## tetragonal HoAgTe2 [P-42_1m]
a search for surface states (r2SCAN+rVV10) results
remark: 4f levels left out
computed reach of empty surface states into the gap: 0.00 eV
computed reach of filled surface states into the gap: 0.00 eV
computed part of the gap that surface states fill: 0.00 eV

## hexagonal ScMgIn [P-62m]
DFT (r2SCAN) results
shear modulus: 44 GPa
Young's modulus: 107 GPa

## orthorhombic Zr2TiN3(010) surface [Immm]
DFT (r2SCAN) results
work function: 2.32 eV

## CuZr15O32 [P1]
DFT (r2SCAN) results
largest atomic moment: 0.97 μB
magnetisation: 0.00 T
lead of parallel spins over the best other order: -3 meV per magnetic atom